Q: What does r2SCAN+U+rVV10 give for CrTiCl$_{4}$ [C2/c]?
A: The density is 2.90 g/cm³ and the energy above competing phases is 14 meV/atom.

Task: estimate the DFT (r2SCAN) result for double perovskite Sr$_{2}$CaIrO$_{6}$.
Answer: density 6.07 g/cm³ and cohesive energy 5.35 eV/atom

Task: estimate the r2SCAN+rVV10 result for K2SnBi2 [Ibam].
Answer: density 4.94 g/cm³ and cohesive energy 2.44 eV/atom

Task: estimate the r2SCAN+U result for Cs$_{3}$Co$_{2}$O$_{5}$ [C2/m].
Answer: density 4.77 g/cm³ and energy above competing phases 23 meV/atom

Q: What does r2SCAN+rVV10 give for Re$_{2}$Te$_{3}$S [P-1]?
A: The density is 9.08 g/cm³, the energy above competing phases is 38 meV/atom and the cohesive energy is 4.70 eV/atom.

Q: What does DFT (r2SCAN) give for Mn$_{3}$SbN [P-4m2]?
A: The density is 6.70 g/cm³, the energy above competing phases is 30 meV/atom, the cohesive energy is 3.76 eV/atom and the states at Fermi level is 0.15 per eV per atom.

Task: estimate the DFT (r2SCAN) result for CuTaS2 [R3m].
Answer: density 7.87 g/cm³ and cohesive energy 5.27 eV/atom

Task: estimate the DFT (r2SCAN) result for TbMnC$_{2}$ [Amm2].
Answer: density 7.69 g/cm³, energy above competing phases -20 meV/atom and states at Fermi level 0.30 per eV per atom

Q: What does DFT (r2SCAN) give for Ca$_{3}$La$_{3}$Sb$_{4}$ [Cmmm]?
A: The density is 5.25 g/cm³, the energy above competing phases is 37 meV/atom, the cohesive energy is 4.05 eV/atom and the states at Fermi level is 0.21 per eV per atom.

Q: What does r2SCAN+U give for ZrMo$_{2}$O$_{8}$ [P-3m1]?
A: The density is 3.69 g/cm³ and the energy above competing phases is 8 meV/atom.
Measurements on ZrMo2O8 (monoclinic, C2/c) find a density of 4.771 g/cm³ (powder, X-ray density, X-ray diffraction).

Q: What does DFT-PBE give for Zr2GeTe2 [R-3m]?
A: The density is 6.35 g/cm³, the cohesive energy is 5.04 eV/atom and the states at Fermi level is 0.32 per eV per atom.

Task: estimate the r2SCAN+U result for PbVO$_{3}$ [Pnma].
Answer: density 8.59 g/cm³ and energy above competing phases 70 meV/atom

Q: What does r2SCAN+U give for CuCrF$_{6}$ [P-31c]?
A: The density is 4.48 g/cm³ and the energy above competing phases is 19 meV/atom.

Task: estimate the rev-vdW-DF2 result for Ba$_{2}$Cu$_{2}$ThSe$_{5}$ [C2/m].
Answer: density 6.49 g/cm³ and energy above competing phases -16 meV/atom

Q: What does DFT (r2SCAN) give for LaO$_{2}$ [C2/m]?
A: The density is 6.02 g/cm³, the energy above competing phases is 132 meV/atom and the cohesive energy is 6.21 eV/atom.

Q: What does r2SCAN+rVV10 give for Na$_{2}$Mg$_{3}$Cl$_{8}$ [R-3m]?
A: The density is 2.24 g/cm³, the energy above competing phases is 3 meV/atom and the cohesive energy is 3.60 eV/atom.